First-principles data

[r2SCAN meta-GGA] (100)-oriented Ti₅Si₄ surface (Pnma, no. 62), outermost layer Si, subsurface Ti₃Si₂: Si surface-atom displacement along the outward normal, referenced to the slab center = 0.03 Å
[r2SCAN meta-GGA] (010)-oriented AgPSe surface (Pnma, no. 62), outermost layer AgPSe, subsurface AgPSe: Ag surface-atom displacement along the outward normal, referenced to the slab center = -0.61 Å, P surface-atom displacement along the outward normal, referenced to the slab center = -0.22 Å, Se surface-atom displacement along the outward normal, referenced to the slab center = 0.14 Å
[r2SCAN meta-GGA] (100)-oriented CeY₃S₆ surface (P2₁/m, no. 11), outermost layer Ce, subsurface S: Ce surface-atom displacement along the outward normal, referenced to the slab center = -0.39 Å
[r2SCAN meta-GGA] (101̄4)-oriented SrMo₂(PO₄)₃ surface (R3̄c, no. 167), outermost layer O, subsurface O and Mo: O surface-atom displacement along the outward normal, referenced to the slab center = -0.31 Å
[r2SCAN+rVV10] (0001)-oriented K₄HgAs₂ surface (R3̄m, no. 166), outermost layer K, subsurface As: K surface-atom displacement along the outward normal, referenced to the slab center = -0.07 Å
[r2SCAN+U] CuCrO2 (R-3m), (01-12) surface, ending in O over CuCr: O surface-atom displacement along the outward normal, referenced to the slab center = -0.09 Å
[r2SCAN+U] (110)-oriented SrNi₂Fe(PO₄)₃ surface (Imma, no. 74), outermost layer a half-occupied layer of Fe, subsurface O: Fe surface-atom displacement along the outward normal, referenced to the slab center = -0.48 Å
[r2SCAN+U] PbFe2(AsO4)2(OH)2 (C2/m), (20-1) surface, ending in O over O, As, H and O: O surface-atom displacement along the outward normal, referenced to the slab center = -1.96 Å
[r2SCAN+U] (011̄2)-oriented BaCo₂(PO₄)₂ surface (R3̄, no. 148), outermost layer O, subsurface Co: O surface-atom displacement along the outward normal, referenced to the slab center = 0.00 Å
[r2SCAN meta-GGA] (100)-oriented W₃P surface (I4̄2m, no. 121), outermost layer W, subsurface P, 2 W and 2 W: W surface-atom displacement along the outward normal, referenced to the slab center = -0.28 Å
[r2SCAN meta-GGA] (112̄0)-oriented ZnAlPS surface (R3m, no. 160), outermost layer ZnAlPS, subsurface ZnAlPS: Al surface-atom displacement along the outward normal, referenced to the slab center = -0.44 Å, S surface-atom displacement along the outward normal, referenced to the slab center = 0.03 Å, Zn surface-atom displacement along the outward normal, referenced to the slab center = -0.45 Å, P surface-atom displacement along the outward normal, referenced to the slab center = 0.23 Å
[r2SCAN meta-GGA] (101)-oriented La₃Co₂B₂N₃ surface (I4/mmm, no. 139), outermost layer a half-occupied layer of N, subsurface La and Co: N surface-atom displacement along the outward normal, referenced to the slab center = -0.45 Å